Computed values

[r2SCAN+rVV10, against HSE06's band edges] tetragonal Ag₂MgGeSe₄ (space group #82), Ge-site Bi (Bi_Ge): donor ionization energy = 1.17 eV, energy of the defect's acceptor level (E_VBM = 0) = 1.00 eV, depth of the defect's deepest level from the nearer band edge = 0.58 eV
[a hydrogen-like model (on r2SCAN's band mass)] tetragonal ordered In₀.₅Al₀.₅P (space group #115), Li in an interstitial position (Liᵢ) (remark: a hydrogen-like estimate): donor ionization energy = 0.05 eV, depth of the defect's deepest level from the nearer band edge = 0.05 eV
[r2SCAN, against HSE06's band edges] monoclinic ordered In₀.₂₅Ga₀.₇₅N (space group #8), In-site Ir (Ir_In): donor ionization energy = 0.18 eV, depth of the defect's deepest level from the nearer band edge = 0.89 eV
[r2SCAN, against HSE06's band edges] Sr3MoO6 (space group R-3), Na on Sr's site: donor ionization energy = 2.77 eV, energy of the defect's acceptor level (E_VBM = 0) = 1.33 eV, depth of the defect's deepest level from the nearer band edge = 1.33 eV
[r2SCAN, against HSE06's band edges] protoenstatite (magnesium metasilicate), Ge in an interstitial position (Geᵢ): donor ionization energy = 2.77 eV, energy of the defect's acceptor level (E_VBM = 0) = 5.21 eV, depth of the defect's deepest level from the nearer band edge = 2.77 eV
[a hydrogen-like model (on r2SCAN's band mass)] rhombohedral ordered Hg₀.₅Cd₀.₅Se₀.₅S₀.₅ (space group #160), Li in an interstitial position (Liᵢ) (remark: a hydrogen-like estimate): donor ionization energy = 0.00 eV, depth of the defect's deepest level from the nearer band edge = 0.00 eV
[r2SCAN+rVV10, against HSE06's band edges] diindium pentatelluride(I), interstitial Te (Teᵢ): donor ionization energy = 0.96 eV
[r2SCAN+rVV10, against HSE06's band edges] orthorhombic bismuth triselenide, Se-site P (P_Se): donor ionization energy = 0.74 eV, energy of the defect's acceptor level (E_VBM = 0) = 0.79 eV, depth of the defect's deepest level from the nearer band edge = 0.74 eV
[r2SCAN, against HSE06's band edges] CaMgTi2O6 (space group R3), interstitial Cl: donor ionization energy = 2.69 eV, depth of the defect's deepest level from the nearer band edge = 2.58 eV, energy of the defect's acceptor level (E_VBM = 0) = 2.58 eV
[a hydrogen-like model (on r2SCAN+rVV10's band mass)] tetragonal Ag₂CuPTe₄ (space group #82), Al in an interstitial position (Alᵢ) (remark: a hydrogen-like estimate): donor ionization energy = 0.02 eV, depth of the defect's deepest level from the nearer band edge = 0.02 eV
[r2SCAN, against HSE06's band edges] Ag2BeSiS4 (space group I-4), interstitial Al: donor ionization energy = 1.42 eV, energy of the defect's acceptor level (E_VBM = 0) = 2.29 eV, depth of the defect's deepest level from the nearer band edge = 1.53 eV
[r2SCAN, against HSE06's band edges] orthorhombic calcium metagermanate perovskite, Ni in an interstitial position (Niᵢ): donor ionization energy = 0.65 eV, depth of the defect's deepest level from the nearer band edge = 0.76 eV
[r2SCAN+rVV10, against HSE06's band edges] cubic Ti(CO₃)₂ (titanium(IV) carbonate) (space group #205), H in an interstitial position (Hᵢ): donor ionization energy = 0.73 eV, depth of the defect's deepest level from the nearer band edge = 0.73 eV, formation energy of H_i⁺ at the VBM = -2.37 eV
[a hydrogen-like model (on r2SCAN+rVV10's band mass)] tetragonal Ga₂BiP (space group #122), Na in an interstitial position (Naᵢ) (remark: a hydrogen-like estimate): donor ionization energy = 0.00 eV, depth of the defect's deepest level from the nearer band edge = 0.00 eV
[r2SCAN, against HSE06's band edges] BaSiO3 (space group P212121), Sb on Si's site: donor ionization energy = 3.20 eV, energy of the defect's acceptor level (E_VBM = 0) = 3.21 eV, depth of the defect's deepest level from the nearer band edge = 3.18 eV
[r2SCAN, against HSE06's band edges] trigonal Ca₃Mg₂Cu₂P₄ (space group #164), Co in an interstitial position (Coᵢ): donor ionization energy = 0.35 eV, energy of the defect's acceptor level (E_VBM = 0) = 0.76 eV, depth of the defect's deepest level from the nearer band edge = 0.35 eV
[r2SCAN, against HSE06's band edges] orthorhombic Ag₂GeS₃ (space group #36), Ge-site vanadium: donor ionization energy = 1.17 eV, energy of the defect's acceptor level (E_VBM = 0) = 1.37 eV, depth of the defect's deepest level from the nearer band edge = 0.46 eV, defect emission peak energy = 0.95 eV, classical barrier for nonradiative carrier capture = 1.04 eV
[r2SCAN, against HSE06's band edges] triclinic Ti₂ON₂ (space group #1), Ti-site Rh (Rh_Ti): donor ionization energy = 1.20 eV, energy of the defect's acceptor level (E_VBM = 0) = 1.17 eV, depth of the defect's deepest level from the nearer band edge = 0.93 eV
[r2SCAN, against HSE06's band edges] Mg2SeS (space group P-4m2), interstitial Fe: donor ionization energy = 0.32 eV, depth of the defect's deepest level from the nearer band edge = 1.06 eV
[r2SCAN+rVV10, against HSE06's band edges] cubic ordered CdTe₀.₈₇₅Se₀.₁₂₅ (space group #216), F in an interstitial position (Fᵢ): donor ionization energy = 1.28 eV
[a hydrogen-like model (on r2SCAN's band mass)] rhombohedral NiSi₆₄ (space group #166), Ni-site Li (Li_Ni) (remark: a hydrogen-like estimate): donor ionization energy = 0.05 eV, depth of the defect's deepest level from the nearer band edge = 0.05 eV
[r2SCAN, against HSE06's band edges] tetragonal Cu₆TaVS₈ (space group #115), Cu-site Ni (Ni_Cu): donor ionization energy = 1.68 eV, depth of the defect's deepest level from the nearer band edge = 0.73 eV, energy of the defect's acceptor level (E_VBM = 0) = 1.43 eV, classical barrier for nonradiative carrier capture = 7.24 eV, E_peak of the acceptor emission = 1.37 eV
[r2SCAN, against HSE06's band edges] FeSi-type ruthenium monosilicide, Co in an interstitial position (Coᵢ): donor ionization energy = 0.30 eV, energy of the defect's acceptor level (E_VBM = 0) = 0.57 eV, depth of the defect's deepest level from the nearer band edge = 0.30 eV
[a hydrogen-like model (on r2SCAN's band mass)] PdSe (space group P42/mbc), interstitial H (remark: a hydrogen-like estimate): donor ionization energy = 0.01 eV, depth of the defect's deepest level from the nearer band edge = 0.01 eV
[r2SCAN, against HSE06's band edges] monoclinic Al₂Si₂O₇ (space group #15), Fe in an interstitial position (Feᵢ): donor ionization energy = 1.29 eV, energy of the defect's acceptor level (E_VBM = 0) = 5.89 eV, depth of the defect's deepest level from the nearer band edge = 3.44 eV
[r2SCAN, against HSE06's band edges] orthorhombic CaTi₂O₅ (space group #59), Ti-site Al (Al_Ti): donor ionization energy = 3.58 eV
[a hydrogen-like model (on r2SCAN+rVV10's band mass)] cubic ordered Hg₀.₇₅Cd₀.₂₅Te (space group #215), interstitial Cd (Cdᵢ) (remark: a hydrogen-like estimate): donor ionization energy = 0.00 eV, depth of the defect's deepest level from the nearer band edge = 0.01 eV
[r2SCAN, against HSE06's band edges] monoclinic Al₇BN₈ (space group #8), S in an interstitial position (Sᵢ): donor ionization energy = 3.44 eV, energy of the defect's acceptor level (E_VBM = 0) = 3.34 eV, depth of the defect's deepest level from the nearer band edge = 1.75 eV
[r2SCAN, against HSE06's band edges] tetragonal Zn₂SiO₄ (zinc silicate) (space group #122), Si-site Sb (Sb_Si): donor ionization energy = 1.10 eV, energy of the defect's acceptor level (E_VBM = 0) = 3.80 eV, depth of the defect's deepest level from the nearer band edge = 1.10 eV
[a hydrogen-like model (on r2SCAN's band mass)] tetragonal ordered AlSb₀.₅P₀.₅ (space group #122), Na in an interstitial position (Naᵢ) (remark: a hydrogen-like estimate): donor ionization energy = 0.04 eV, depth of the defect's deepest level from the nearer band edge = 0.04 eV
[r2SCAN, against HSE06's band edges] Ca2Nb2O7 (space group P21), Si on Nb's site: donor ionization energy = 2.77 eV, energy of the defect's acceptor level (E_VBM = 0) = 1.83 eV, depth of the defect's deepest level from the nearer band edge = 1.83 eV, defect emission peak energy = 1.15 eV, classical barrier for nonradiative carrier capture = 0.20 eV
[r2SCAN+rVV10, against HSE06's band edges] orthorhombic Ba₃SiS₅ (space group #62), S-site C (C_S): donor ionization energy = 2.11 eV, energy of the defect's acceptor level (E_VBM = 0) = 2.04 eV, depth of the defect's deepest level from the nearer band edge = 1.78 eV